Computed values

* N1 Ta1 [Fm-3m], pure shear stress on the (111) plane in the [11-2] direction: DFT-PBEsol (remark: in r2SCAN the structure is unstable, or nearly so, even before it's strained) Cauchy shear stress at 14% shear strain 9.15 GPa